Simulation summary

* trigonal Pt3Se4Te2 (P3m1): rVV10 electronic DOS in a window of about ±0.2 eV centered on the Fermi energy 0.349 states/eV per atom, VRH shear modulus G 30.02 GPa, Hill-averaged Young's modulus 76.56 GPa, elastic stiffness coefficient c11 149.3 GPa, elastic stiffness coefficient c12 51.41 GPa, elastic stiffness coefficient c13 36.44 GPa
* Zn (Fm-3m): LDA (VWN) electronic DOS in a window of about ±0.2 eV centered on the Fermi energy 0.303 states/eV per atom, mean Fermi speed 14.77 10⁵ m/s
* hexagonal ScTi5 (P-62m), at the lattice parameters of ScHf5: r²SCAN electronic DOS in a window of about ±0.2 eV centered on the Fermi energy 1.380 states/eV per atom, direction-averaged Drude plasma frequency 2.393 eV, free-carrier plasma energy in the ab plane 2.483 eV, Drude plasma energy ħω_p along the c axis 2.201 eV, ρ × λ (directional average) 16.08 10⁻¹⁶ Ω m², ab-plane ρ × λ 15.60 10⁻¹⁶ Ω m²
* tetragonal Hf2Au3Li (P4mm): LDA electronic DOS in a window of about ±0.2 eV centered on the Fermi energy 0.521 states/eV per atom
* trigonal Ta4Ti2C3 (P3m1): rev-vdW-DF2 electronic DOS in a window of about ±0.2 eV centered on the Fermi energy 0.749 states/eV per atom
* AuInAg2 (P4mm), on the lattice of AuInSn2: HISS+SOC (remark: doubtful: it relaxed to a cell whose proportions differ from the given one's by over 8%) electronic DOS in a window of about ±0.2 eV centered on the Fermi energy 0.271 states/eV per atom, mean Fermi speed 10.75 10⁵ m/s
* tetragonal MoAgNi2 (I-4m2): AM05 electronic DOS in a window of about ±0.2 eV centered on the Fermi energy 1.029 states/eV per atom, mean Fermi speed 2.291 10⁵ m/s
* orthorhombic ordered Ag2ZnIn0.5Ga0.5 (Cmmm): r²SCAN electronic DOS in a window of about ±0.2 eV centered on the Fermi energy 0.276 states/eV per atom
* tetragonal VAu3 (P4/mmm): PBEsol (remark: not the ground state; doubtful) electronic DOS in a window of about ±0.2 eV centered on the Fermi energy 0.845 states/eV per atom, mean Fermi speed 4.044 10⁵ m/s, VRH shear modulus G 45.35 GPa, Hill-averaged Young's modulus 125.7 GPa, elastic stiffness coefficient c11 241.1 GPa, elastic stiffness coefficient c12 147.4 GPa
* Ca2Ga2In (Immm): PBEsol electronic DOS in a window of about ±0.2 eV centered on the Fermi energy 0.632 states/eV per atom, VRH shear modulus G 27.15 GPa, Hill-averaged Young's modulus 67.94 GPa, direction-averaged Drude plasma frequency 5.221 eV, ρ × λ (directional average) 13.71 10⁻¹⁶ Ω m², isotropic Poisson ratio (VRH) 0.251
* tetragonal NbVPt2 (P4/mmm): r2SCAN+rVV10 electronic DOS in a window of about ±0.2 eV centered on the Fermi energy 0.586 states/eV per atom, mean Fermi speed 5.279 10⁵ m/s
* tetragonal RuRh4Al5 (P4/mmm), at the lattice parameters of RuCo4Al5: PBEsol electronic DOS in a window of about ±0.2 eV centered on the Fermi energy 0.203 states/eV per atom
* orthorhombic LuWO4 (Cmmm): HSE06 electronic DOS in a window of about ±0.2 eV centered on the Fermi energy 0.364 states/eV per atom
* cubic MgTiFe4 (F-43m): r²SCAN (remark: doubtful) electronic DOS in a window of about ±0.2 eV centered on the Fermi energy 0.965 states/eV per atom, spin polarisation in the vicinity of the Fermi level -68.35 %, maximum atom-resolved spin moment 2.521 μB
* tetragonal ZrAl2Si (I4/mmm): LDA electronic DOS in a window of about ±0.2 eV centered on the Fermi energy 0.422 states/eV per atom, mean Fermi speed 5.125 10⁵ m/s
* orthorhombic V4C3 (Cmmm): r²SCAN electronic DOS in a window of about ±0.2 eV centered on the Fermi energy 0.573 states/eV per atom